DFT results

At the r2SCAN level, tetragonal La2PdAu3Ge4 [P4mm] shows a per-atom electron population of the occupied Au(5d) states of 9.5, a DOS-weighted average of E − EF over occupied Au 5d states of -5.21 eV, a per-atom electron population of the occupied Ge(4s) states of 1.5, a DOS-weighted average of E − EF over occupied Ge 4s states of -8.74 eV, a per-atom electron population of the occupied Ge(4p) states of 2.9 and a DOS-weighted average of E − EF over occupied Ge 4p states of -3.35 eV.
According to r2SCAN+rVV10, C32H34 [P-1] has a per-atom electron population of the occupied C(2p) states of 3.1, an occupied C 2p band centre relative to the VBM of -4.56 eV, a per-atom electron population of the occupied H(1s) states of 0.7 and an occupied H 1s band centre relative to the VBM of -5.02 eV.